First-principles data

Within rev-vdW-DF2, the band of the symmetric Mo-F stretch of F bonded to Mo (one mode per cell) at the reacting site after the step MoF6 → MoF5* + F* on bare (-111) surface of monoclinic HfO2 (1.3 nm² cell) (remark: other bonds also changed, which the equation doesn't show; the product may have lower forms) is found to have a mean bond distance of the stretching bonds of 1.856 Å. Within HSE06-D3(BJ)//r2SCAN+rVV10 with a CCSD(T) cluster correction, the etch step (*O)3SiF + HF(g) → (*O)2SiF2 + *OH (HF breaking the Si-O back bond; biaxially strained by -4%) on α-cristobalite SiO2(101) with 4.9 single silanols per nm² (1.50 nm² cell) (remark: not checked against measurements) is found to have an adsorption energy E_ads before reaction (negative = exothermic) of -0.64 eV and a relative energy of the product (separated reactants = 0) of 0.31 eV.